Calculated properties

crystal, system, functional, result
In(NH3)2(OH)(H2O)3²⁺ (aq), "octahedral structure, 2S + 1 = 1", B3LYP-D4/C-PCM with 12 explicit outer waters, "average In–NH3 bond length 2.250 Å; average In–OH bond length 2.140 Å; average In–O distance to the coordinated water molecules 2.246 Å; hydrogen-bond number N_HB (donor: solute, acceptor: outer waters) 9; hydrogen-bond number N_HB (donor: outer waters, acceptor: solute) 3"
[In(NH3)3(H2O)3]³⁺(aq), "octahedral structure, 2S + 1 = 1", B3LYP-D4/C-PCM with 12 explicit outer waters, "average In–NH3 bond length 2.238 Å; average In–O distance to the coordinated water molecules 2.251 Å; hydrogen-bond number N_HB (donor: solute, acceptor: outer waters) 10; hydrogen-bond number N_HB (donor: outer waters, acceptor: solute) 2"
[In(NH3)4(H2O)2]³⁺(aq), "octahedral structure, 2S + 1 = 1", B3LYP-D4/C-PCM with 12 explicit outer waters, "average In–NH3 bond length 2.248 Å; average In–O distance to the coordinated water molecules 2.286 Å; hydrogen-bond number N_HB (donor: solute, acceptor: outer waters) 13; hydrogen-bond number N_HB (donor: outer waters, acceptor: solute) 1"